DFT results

Calculations on a neutral O vacancy in pseudobrookite cobalt dititanate with r2SCAN+U yield a change in total cell magnetization due to one vacancy of 0.00 μ_B.